Calculated properties

NiPd4Ag3 (Fmmm, no. 69) by GGA-PBEsol → magnetization M 0.12 μB/atom
CoCuC8N12 (Cmmm) by r2SCAN+rVV10 (remark: not the ground state; doubtful) → magnetization M 0.09 μB/atom